rVV10 gives L12 Ag3In (+3% uniaxial deformation along [001]) (remark: doubtful: the k-mesh, or the interpolation on it, may be too coarse; without LO-TO splitting) an ω_max(Γ) of 143 cm-1.